DFT results

Within LAK on r²SCAN geometries, a Zn atom (bonded to 4 O; 3.66 Å from the defect) at an O vacancy holding one H (charge +1; as H on metal; the missing O was bonded to 1 Ga and 2 Zn; nearest metals Zn at 1.9 Å, Ga at 1.9 Å, Zn at 2.3 Å, Zn at 3.5 Å and In at 3.6 Å) in amorphous indium gallium zinc oxide with an atomic ratio of In:Ga:Zn = 1:1:4 (remark: such values missed their lab check; a learned potential made the glass) is found to have a quadrupole coupling C_Q of ⁶⁷Zn of -12.7 MHz.
Within non-spin-polarized r²SCAN+rVV10//rev-vdW-DF2, decomposition of adsorbed CH₂C to adsorbed CH₂ and adsorbed atomic carbon on the Cu(111) surface (remark: the same calculation in rev-vdW-DF2 missed its lab check; these minima needn't be the lowest) is found to have a forward barrier from the local minimum just before the transition state of 2.496 eV and a reverse barrier from the local minimum just after the transition state of 0.306 eV.
Within r²SCAN+rVV10, a free-standing (001) film of 6 cation layers cut from tetragonal (P42/nmc) ZrO2 (indexed on a 3.6 × 3.6 × 5.2 Å cell, with 4 H2O taken up on each face per 26 Å² cell) (remark: not checked against measurements; it may have no barrier to the lower form; only metastable) is found to have a change from the bulk in the spacing between cation layers 1 and 2 (counted from the surface, mean of both faces) of -0.3 %, a change from the bulk in the spacing between cation layers 2 and 3 (counted from the surface, mean of both faces) of -0.1 % and a change from the bulk in the spacing between cation layers 3 and 4 (counted from the surface, mean of both faces) of -0.1 %.
Within RPBE//r²SCAN+rVV10, the etch step *AlBr + HBr(g) → *AlBr-Br + H (on 1 N) (HBr splitting its H-Br bond; once the site has reacted with 1 HBr) on bare AlN(10-10) (0.93 nm² cell) (remark: not checked against measurements; a barrierless path may exist; the product isn't quite the equation's) is found to have a reverse barrier (from an intermediate) of 2.39 eV.
polar o-HfO₂ with 9.38% of the cations replaced by Mn and 4.69% of the O sites left vacant as compensation (cell and ions relaxed to zero stress, single Hf₂₉Mn₃O₆₁ SQS cell) was studied in r²SCAN+rVV10 (remark: the polar phase is strongly distorted), where its mean Born effective charge of Mn equals 2.53 e, its mean Born effective charge of Hf equals 5.14 e and its mean Born effective charge of O equals -2.57 e.
Ni₁₃In₉ (C2/m, #12) (relaxed using the r2SCAN functional, b the shortest axis and a the longest) was studied in PBEsol + Boltzmann transport with a constant mean free path (remark: the same calculation in r2SCAN missed its lab check), where its apparent carrier density from the size of the mean Hall coefficient at 295 K equals 5.58 ×10²² cm⁻³ and its Hall mobility at 295 K per nm of mean free path equals 0.673 cm²/(V s).
Within transition-state theory on HSE06-D3(BJ)//r²SCAN+rVV10, the reaction aniline → NHPh* + H* (by N-H scission) on amorphous Al₂O₃ with 7.2 OH/nm² (1.11 nm² supercell, gas pressure 10 Pa) (remark: r2SCAN+rVV10 missed its lab check on sticking probabilities; one patch of a glass that a learned potential made; other bonds change too; the product can fall back, so it assumes a further step that takes 1 s; the slab has a lower form; with estimated vibrations) is found to have a log10 of the net rate per site in s⁻¹, ignoring competing reactions (150 °C) of -8.0, a log10 of the net rate per site in s⁻¹, ignoring competing reactions (250 °C) of -7.1, a log10 of the net rate per site in s⁻¹, ignoring competing reactions (350 °C) of -8.2 and a log10 of the net rate per site in s⁻¹, ignoring competing reactions (450 °C) of -9.0.
wurtzite-phase Zn₀.₆₇Mg₀.₃₃O with an uncompensated oxygen vacancy concentration of 4.17% of O sites (zero stress, one Zn₃₂Mg₁₆O₄₆ special quasirandom structure (SQS), single-domain) was studied in PBEsol (remark: not checked against measurements), where its piezoelectric constant e33 equals 1.35 C/m², its piezoelectric constant e31 equals -0.56 C/m², its piezoelectric constant e15 equals -0.39 C/m² and its piezoelectric constant e31,f of a clamped film equals -1.29 C/m².
fcc Al Σ3(111)[11̄0] symmetrical tilt grain boundary with Si solute (1 solute atom per 0.83 nm²) was studied in r2SCAN (remark: not checked against measurements), where its free-surface segregation energy from a substitutional site in bulk Al (negative if bound) (solute at its most stable site on either fracture surface) equals -0.14 eV.
the cleavage of the Ga–O bond by aqueous HF₂⁻ in the Ga(OH)F(H₂O)-OGa(OH)₂(H₂O) cluster model of Ga₂O₃ (3 added explicit waters, c(etchant) = 1 mol/L, via initial addition of the new group to the metal) was studied in ωB97M-V/SMD//B3LYP-D4 (remark: this method missed its lab check; includes the metal's uptake of water; the metal may hold too few waters; forms with a further bridge, which can be much lower, were left out), where its electronic energy of the reactant complex relative to the separated reactants equals -81.3 kJ/mol, its electronic energy of the first transition state relative to the separated reactants (Ga-F forms) equals -73.0 kJ/mol, its electronic energy of the first intermediate relative to the separated reactants (with the bond whole and a new group other than water on the metal) equals -133.6 kJ/mol, its electronic energy of the second transition state relative to the separated reactants (Ga-F forms) equals -101.1 kJ/mol, its electronic energy of the second intermediate relative to the separated reactants (with the bond whole and a new group other than water on the metal) equals -145.4 kJ/mol and its electronic energy of the third transition state relative to the separated reactants (Ga-O breaks) equals -110.1 kJ/mol.
Within r²SCAN+rVV10, Ruddlesden-Popper Ba3Ti2O7 (stress-free) (remark: not checked against measurements) is found to have an energy relative to 2 perovskite BaTiO3 + 1 rock-salt BaO of -377.2 meV per formula unit.
Within r²SCAN+rVV10, the etch step F(g) → F (on its neighbour Si), with the surface's Si-Si parted (the first reaction of F• near the Ge-Si back bond of (*Si)2GeF2; once the site has reacted with 1 F2; Ge in place of the reacting Si atom) on dimer-reconstructed Si(100)-(2×1) surface with each dimer atom capped by one F (cell area 1.18 nm²) (remark: this method missed its lab check on barriers; another bond may react more easily; no saddle was found; semilocal DFT tends to lower or remove radicals' barriers) is found to have an activation barrier (from the start of the path) of 0.00 eV.
the dissociation of adsorbed BH₂Cl into adsorbed BH₂ and Cl on Mo(321) was studied in r²SCAN+rVV10//rev-vdW-DF2 (remark: not checked against measurements), where its reaction energy (each species adsorbed separately) equals -1.68 eV.
Within RPBE-D3//r²SCAN+rVV10, SiH₂Cl₂ on a chlorinated rutile TiO₂(110) slab with 2.6 terminal and 2.6 bridging Cl per square nanometre (coverage 0.87 per nm², reacted: split into SiHCl2 (on O) and H (on Cl), 1 Si-H bond opened) (remark: not checked against measurements; depends on the slab's thickness; other products may be lower) is found to have a reactive adsorption energy from the gas (negative if exothermic) of -0.62 eV.
Within harmonic transition-state theory on r²SCAN+rVV10//rev-vdW-DF2, W(CH₃)₅(a) → W(CH₃)₄(a) + CH₃(a) at the Si-terminated WSi₂(112) surface, tetragonal polymorph (remark: the same calculation in rev-vdW-DF2 missed its lab check on barriers; further bonds break past the saddle) is found to have a log10 of the forward rate constant in s⁻¹ (200 °C) of 13.0, a log10 of the forward rate constant in s⁻¹ (300 °C) of 13.1, a log10 of the forward rate constant in s⁻¹ (400 °C) of 13.1 and a log10 of the backward rate constant in s⁻¹ (300 °C, per site at unit coverages) of -8.5.
gaseous InMe2(OMe) (name: methoxodimethylindium) was studied in ωB97M-V without VV10//ωB97X-D3(BJ), where its dipole moment equals 2.37 D.
Within PBEsol, Ni-site Ga in beta-NiAl (remark: not checked against measurements) is found to have an isotropic principal value of the elastic dipole (positive if it expands the crystal) of 7.1 eV.
Within r2SCAN, polar orthorhombic (Pca21) Hf0.5Zr0.5O2 with Al on 12.5% of the cation sites and Nb on 12.5% of the cation sites (stress-free, one quasi-random Hf12Zr12Al4Nb4O64 cell, uniform polarization reversal with the polar and spacer layers swapping roles) (remark: not checked against measurements) is found to have a switching barrier of 10.9 meV per formula unit, an energy of the reversed state relative to the start, with the dopants left in place of 7.2 meV per formula unit and a spontaneous polarization (half the charge switched along c) of 30.9 μC/cm².
gaseous Hf(OMe)4(PMe3) was studied in PBE0-D3(BJ), where its shortest Hf-O distance (centre to ligand) equals 1.926 Å, its longest Hf-O distance (centre to ligand) equals 1.966 Å, its Hf-P distance (centre to ligand) equals 2.836 Å, its intrinsic atomic orbital charge on the central Hf equals 1.49 e and its Bader charge on the central Hf equals 2.66 e.
Within r²SCAN with HSE06 band edges + a polaron self-interaction correction, Mg-site K in rock-salt MgO (under the most favourable growth conditions for the dopant, Δμ_K = -1.26 eV and Δμ_Mg = -4.85 eV relative to the elemental phases) (remark: not checked against measurements) is found to have a formation energy with Fermi level at valence band top (charge 0) of 3.96 eV.
Within r²SCAN+rVV10, the reaction O-H* + Hf(NMe2)4 → O-Hf(NMe2)3* + HNMe2 (Hf(NMe2)4 = tetrakis(dimethylamido)hafnium) at a full inhibitor layer of acetic acid (bound by AcOH + OH* → C2H3O2* + H2O; 3.4 per nm²), less one molecule per cell, on amorphous WO₃ with 4.1 OH/nm² (model of the native oxide on W) (supercell area of 1.46 nm²) (remark: not checked against measurements; from a constrained structure, not a true saddle; may be too low, as electrons probably enter the slab's coarsely sampled conduction band; one patch of a glass that a learned potential made; the constraint may raise the top) is found to have a transition-state energy (relative to the separated reactants) of -0.97 eV, an activation barrier (from the adsorbed state) of 0.63 eV and a shift of the transition-state energy by the inhibitor (inhibited less uninhibited surface, each at its best site) of 0.43 eV.
Within ωB97M-V//r²SCAN+rVV10 with a CCSD(T) cluster correction, the reaction N-Si(SiCl3)Cl2* + NH3 → N-Si(SiCl3)Cl(NH2)* + HCl (co-reactant's ligand exchange; following N-H* + Si2Cl6 → N-Si(SiCl3)Cl2* + HCl; the grafted Si is bonded to one NH of the surface; SiCl3 = trichlorosilyl) on β-Si₃N₄(0001) surface with 6.0 NH₂/nm² and 6.0 NH/nm² (surface supercell of 1.50 nm²) (remark: r2SCAN+rVV10 missed its lab check on barriers; the saddle may be that of another motion) is found to have an activation barrier (from the adsorbed state) of 0.57 eV, a transition-state energy (relative to the separated reactants) of 0.10 eV, a reverse barrier (from an intermediate) of 0.32 eV and an overall barrier (largest rise from any state to a later one, desorption included) of 0.81 eV.
A surface Si atom (bonded to 3 Co and Si, and to Co of the adsorbate; 0.1 Å above the adsorbate-free surface's top heavy atom) beside reacted Co(CO)3(NO) (split into C2CoNO3 (on Co and Si) and CO (on Co)) on bare CoSi2(111), ending in a Si-Co-Si trilayer (coverage 0.91 per nm²) was studied in PBEsol ΔSCF on r²SCAN+rVV10 geometries (remark: its lab check passed, but had no case like this; other products may be lower), where its core-level Si 2p3/2 binding energy (from the Fermi level, calibrated to one measured line) equals 99.32 eV and its core-level Si 2p3/2 binding-energy shift (relative to the substrate's own line) equals -0.25 eV.
polar o-ZrO₂ with 6.25% of the cations replaced by Sc and 1.56% of the O sites left vacant as compensation (ε = +3% (biaxial), (111) film, Zr₃₀Sc₂O₆₃ SQS supercell, uniform P reversal along the tetragonal-mediated path) was studied in r²SCAN+rVV10 (remark: the polar phase is strongly distorted; the tetragonal structure is distorted), where its mean travel of the anions relative to the cations equals 0.429 Å and its effective charge of an anion over its travel equals -1.95 e.
the reaction Al(CH₃)₂Cl* + CuCl* → Al(CH₃)₂Cl₂* + Cu* on the Al-terminated θ-CuAl₂(001) surface was studied in rev-vdW-DF2 (remark: this method puts whole depositions too far uphill; the surface itself rearranges), where its reaction energy (each species adsorbed separately) equals 0.00 eV.
the gas-phase reaction [Ge(NMe2)2]2 → 2 Ge(NMe2)2 was studied in PBE0-D3(BJ) (remark: not checked against measurements), where its dissociation enthalpy at 298 K equals 80.5 kJ/mol and its reaction entropy at 298 K and 1 bar equals 204 J/(mol K).
Within B2GP-PLYP-D3(BJ)//ωB97X-D3(BJ), the gas-phase ion-pair formation e⁻ + ZrCl(OMe)2 → ZrCl(OMe)⁺ + OCH3⁻ + e⁻ (remark: not checked against measurements) is found to have a thermochemical threshold energy at 0 K of 10.22 eV.
the gas-phase electron-impact dissociative ionization e + CHClBrI → CHClBr⁺ + I + 2e was studied in r²SCAN-D4//ωB97X-D3(BJ), where its thermochemical threshold energy at 0 K equals 9.94 eV.
gaseous MoMe3 (name: trimethylmolybdenum) was studied in PBE0-D3(BJ)//ωB97X-D3(BJ) (remark: not checked against measurements; a ground state's spin is unsure), where its adiabatic electron affinity equals 0.26 eV and its anion vertical detachment energy equals 1.19 eV.
gaseous GaH2F (name: fluorodihydridogallium) was studied in ωB97M-V//ωB97X-D3(BJ) (remark: not checked against measurements), where its adiabatic ionization energy (the cation is rearranged) equals 9.29 eV, its adiabatic electron affinity equals 0.45 eV and its anion vertical detachment energy equals 1.36 eV.
a single gas-phase pair of neutral Mg and Ti atoms (ΔE = E_pair − ΣE_atom, lowest electronic state identified) was studied in scalar-relativistic Hartree-Fock (remark: not checked against measurements), where its interaction energy (0.45 Å apart) equals 820.5 eV, its interaction energy (0.5 Å apart) equals 601.0 eV, its interaction energy (0.6 Å apart) equals 348.3 eV, its interaction energy (0.7 Å apart) equals 221.8 eV, its interaction energy (0.8 Å apart) equals 151.7 eV and its interaction energy (0.9 Å apart) equals 105.3 eV.
atomic H adsorbed on Ru(0001) precovered with 1.3 chd per nm² (1.59 nm² cell, chd: 1,3-cyclohexadiene) was studied in r²SCAN+rVV10//rev-vdW-DF2 (remark: the same calculation in rev-vdW-DF2 missed its lab check on clean surfaces; the search may have missed a lower arrangement of the layer; the clean surface's cell may differ in width), where its change in adsorption energy from the clean surface (positive if weaker) equals 0.03 eV.